| Formula | Space group | Method | Result |
|---|---|---|---|
| hexagonal BaRh₃B₂ | P6/mmm | r2SCAN | 5p orbital population per Ba atom (occupied states) 5.9; barycentre of the filled part of the Ba 5p band referenced to the Fermi energy -13.38 eV; 4d orbital population per Rh atom (occupied states) 8.3; barycentre of the filled part of the Rh 4d band referenced to the Fermi energy -3.11 eV; 2p orbital population per B atom (occupied states) 2.4; barycentre of the filled part of the B 2p band referenced to the Fermi energy -4.21 eV |
| tetragonal Hf₄Ru₅In | P4/mmm | r2SCAN | 5p orbital population per In atom (occupied states) 2.1; barycentre of the filled part of the In 5p band referenced to the Fermi energy -3.44 eV |